DFT results

a Si dangling bond (backed by two N and one O) with added NH2 near the interface of Si4O5N2 on Si(001), 1.9 Å into the amorphous Si4O5N2 from interface 1 by HSE06 (remark: one site in one model; the site was built around H, so may be tight; a lower structure may be missing; not checked against measurements) → E$_{B}$ vs. free NH$_{2}$ radical, positive if bound, constant charge 0 4.59 eV, binding energy (positive if bound) relative to a free NH2 radical (Fermi level at the VBM of Si) 3.46 eV, binding energy (positive if bound) relative to a free NH2 radical (Fermi level at mid-gap of Si) 4.03 eV, binding energy (positive if bound) relative to a free NH2 radical (Fermi level at the CBM of Si) 4.59 eV
Zn/Si co-substituted wurtzite GaN with cation-site fractions of 16.7% Zn and 16.7% Si, (0001) film at 0% biaxial strain, one quasi-random Ga32Zn8Si8N48 cell by PBEsol (remark: not checked against measurements) → low-frequency dielectric constant for E ⊥ c, clamped cell 10.56, clamped static relative permittivity along the c axis 11.59
gas-phase reaction Cu(MeCp)2 → Cu(MeCp) + MeCp by r2SCAN-D4//PBE0-D3(BJ) (remark: not checked against measurements) → BDE_298 248.8 kJ/mol
gas-phase dissociative electron attachment e⁻ + BH2Et → BH2 + C2H5⁻ by ωB97M-V//ωB97X-D3(BJ) (remark: not checked against measurements) → thermochemical threshold E$_{th}$(0 K) 4.65 eV
gaseous MoCl3(NCMe)⁻, quintet, anion of: (acetonitrile)trichloromolybdenum by ωB97X-D3(BJ) → zero-point energy correction 1.368 eV
H-terminated Si(001)-(2×1) with a subsurface Ge neighbour (one atom, just below the reaction site), reaction SiH2(g) + H* → SiH3* (insertion in a surface bond) at a surface Si atom, 2.36 nm² cell by r2SCAN+rVV10 (remark: not checked against measurements; a structure isn't fully relaxed) → reaction energy relative to the separated reactants -2.98 eV
Al2 Li1 Pt1 (Fm$\bar{3}$m) by PBEsol + Boltzmann transport with electron-phonon scattering (remark: the same calculation in r2SCAN missed its lab check) → phonon-limited electrical resistivity at 295 K 6.25 μΩ·cm, electron mean free path λ at 295 K, from the ρλ product and the phonon-limited resistivity 17.0 nm
clean TiO$_{2}$ anatase (101), ordered monolayer of the phosphonic acid C12H11O3P (R-PO(OH)2 → RPO3H* + H*, R = biphenyl-4-yl, H* on a surface anion), 3.45 molecules per nm², 2 per cell by rev-vdW-DF2 (remark: this kind of calculation missed its lab check) → molecular layer thickness, taken as the vertical distance from the uncoated surface's top atom to the layer's top atom, H not counted 9.4 Å
pristine Rh(111), surface Rh atom (bonded to 9 Rh, and to Ge and Cl of the adsorbate; 0.1 Å above the adsorbate-free surface's top heavy atom; one of 2 alike) beside reacted GeCl4 (split into Ge (on Rh) and 4 × Cl (on Rh)), coverage 1.01 per nm² by PBEsol ΔSCF on r2SCAN+rVV10 geometries (remark: its lab check passed, but had no case like this; other products may be lower) → Rh 3d5/2 core-electron binding energy (CEBE) from E$_{F}$ on a scale anchored to one measured line 306.93 eV, Rh 3d5/2 relative binding energy (substrate line set to zero) -0.28 eV
bare W(110) surface, reaction HfCp(NMe2)3 → C11H22HfN3* + H* (by C-H scission; HfCp(NMe2)3 = (cyclopentadienyl)tris(dimethylamido)hafnium) at a full inhibitor layer of C6H6 (bound by C6H6 → C6H5* + ½ H2; 2.7 per nm²), 1.48 nm² cell by r2SCAN+rVV10 → C–H distance between the reacting atoms in the transition state 1.95 Å, H–W distance between the reacting atoms in the transition state 1.87 Å, C–W distance between the reacting atoms in the transition state 3.75 Å
amorphous phase of HfO$_{2}$, reaction Hf-O + HBr → Hf-Br + H-O of one molecule with one Hf-O bond, mean over 3 typical bonds by r2SCAN+rVV10 (remark: this method missed its lab check on reaction energies; a learned potential made the glass; the search is unsure in glasses with a metal; many such bonds gave no path; at some sites it includes a lasting rearrangement of the glass) → E(product) − E(empty glass) − E(free molecule) 2.17 eV
NH$_{3}$ + Cl → NH$_{2}$ + HCl reaction with all species adsorbed on Al/Rh-terminated RhAl(110) by RPBE//rev-vdW-DF2 (remark: not checked against measurements) → reaction energy at infinite separation of the adsorbed species 1.24 eV